1. methylated amorphous SiO2 with 2.8 Si-CH3/nm² and 1.4 OH/nm² (model of SiOCH), reaction O-H* + Ru(chd)(CO)3 → O-Ru(CO)3(chd·H)* (Ru(chd)(CO)3 = tricarbonyl(1,3-cyclohexadiene)ruthenium) at a full inhibitor layer of (dimethylamino)trimethylsilane (bound by SiMe3(NMe2) + H* → SiC3H9* + C2H7N; 0.7 per nm²), lateral cell area 1.45 nm², under 10 Pa of gas: transition-state theory on optB88-vdW//r2SCAN+rVV10 (remark: not checked against measurements; from a constrained structure, not a true saddle; one patch of a glass that a learned potential made; the final products' energy is unknown; the slab may have a lower form; with estimated vibrations) base-10 logarithm of the per-site net rate in s⁻¹ at 150 °C, assuming no competing reactions -40.3, base-10 logarithm of the per-site net rate in s⁻¹ at 250 °C, assuming no competing reactions -33.1, base-10 logarithm of the per-site net rate in s⁻¹ at 350 °C, assuming no competing reactions -28.2
2. amorphous Si3N4 surface with 4.3 NH2 nm⁻² and 4.3 NH nm⁻², reaction [C5H7O2]* + Mo(C6H6)2 → [C5H7O2]Mo(C6H6)* + C6H6 at a full inhibitor layer of acetylacetone (enol) (bound by Hacac + NH2* → C5H7O2* + NH3; 3.4 per nm²), less one molecule per cell,, lateral cell area 1.16 nm², under 10 Pa of gas: transition-state theory on r2SCAN+rVV10 (remark: not checked against measurements; a structure isn't fully relaxed; from a constrained structure, not a true saddle; its edge-sharing tetrahedra may be unusually reactive; one patch of a glass that a learned potential made; the slab has a lower form; with estimated vibrations) base-10 logarithm of the per-site net rate in s⁻¹ at 150 °C, assuming no competing reactions -8.1, base-10 logarithm of the per-site net rate in s⁻¹ at 250 °C, assuming no competing reactions -6.6, base-10 logarithm of the per-site net rate in s⁻¹ at 350 °C, assuming no competing reactions -5.6